Within r²SCAN+rVV10, wurtzite ZnS with 8.33% Ca on the cation sublattice (zero pressure, one Zn₄₄Ca₄S₄₈ SQS) is found to have a mean basal-plane Born effective charge of Zn (⊥ c) of 1.94 e, a mean Z*_∥(Zn), parallel to c of 2.02 e, a mean basal-plane Born effective charge of Ca (⊥ c) of 2.15 e, a mean Z*_∥(Ca), parallel to c of 2.35 e, a mean basal-plane Born effective charge of S (⊥ c) of -1.96 e and a mean Z*_∥(S), parallel to c of -2.05 e.